1. C15 CaNi₂ [No. 227]: r²SCAN density ρ 5.83 g cm⁻³, signed distance to the hull of all other phases (positive above) -4 meV per atom, cohesive energy (E_coh) 3.91 eV/atom, DOS at EF 0.73 per eV per atom
2. PtTm₃ [No. 62]: r²SCAN density ρ 11.23 g cm⁻³, signed distance to the hull of all other phases (positive above) 8 meV per atom, DOS at EF 0.94 per eV per atom
3. SrRhP [Pnma]: r²SCAN+rVV10 density ρ 5.51 g cm⁻³, signed distance to the hull of all other phases (positive above) 116 meV per atom, cohesive energy (E_coh) 4.80 eV/atom, DOS at EF 0.24 per eV per atom
4. Hg₃Rb₂S₈Sn₂ [No. 14]: r²SCAN+rVV10 density ρ 4.78 g cm⁻³, signed distance to the hull of all other phases (positive above) 8 meV per atom, cohesive energy (E_coh) 3.01 eV/atom [observed: Hg3Rb2S8Sn2 (monoclinic): density 4.77 g/cm³ (from X-ray cell)]
5. As₃Se₂Te [No. 164]: r²SCAN+rVV10 density ρ 5.83 g cm⁻³, signed distance to the hull of all other phases (positive above) 30 meV per atom, cohesive energy (E_coh) 2.90 eV/atom, DOS at EF 0.025 per eV per atom
6. alpha-stannous oxide: r²SCAN+rVV10 density ρ 6.52 g cm⁻³, signed distance to the hull of all other phases (positive above) 39 meV per atom, cohesive energy (E_coh) 4.58 eV/atom, DOS at EF 0.02 per eV per atom [observed: density 6.45 g/cm³ (tP4), cohesive energy 4.3 eV per atom (heat of atomization of crystalline solid)]
7. Cs₂Pd₃S₄ [No. 69]: r²SCAN+rVV10 density ρ 5.08 g cm⁻³, signed distance to the hull of all other phases (positive above) -81 meV per atom, cohesive energy (E_coh) 3.91 eV/atom [observed: Cs2Pd3S4 (C2/m): density 5.07 g/cm³ (X-ray)]
8. Ag₂HgSe₃SnTe [No. 8]: r²SCAN+rVV10 density ρ 6.47 g cm⁻³, signed distance to the hull of all other phases (positive above) 33 meV per atom, cohesive energy (E_coh) 2.87 eV/atom
9. NiVO3 [P-1]: r²SCAN+U density ρ 5.33 g cm⁻³, signed distance to the hull of all other phases (positive above) 12 meV per atom
10. HgIn4P4S [Cm]: r²SCAN+rVV10 density ρ 5.31 g cm⁻³, signed distance to the hull of all other phases (positive above) 20 meV per atom, cohesive energy (E_coh) 3.20 eV/atom
11. Pd₅Te₆ [No. 12]: r²SCAN+rVV10 density ρ 8.42 g cm⁻³, signed distance to the hull of all other phases (positive above) 79 meV per atom, cohesive energy (E_coh) 3.65 eV/atom, DOS at EF 0.63 per eV per atom
12. Co₂Fe₃ [No. 166]: r²SCAN density ρ 8.29 g cm⁻³, signed distance to the hull of all other phases (positive above) 34 meV per atom, cohesive energy (E_coh) 4.84 eV/atom, DOS at EF 0.42 per eV per atom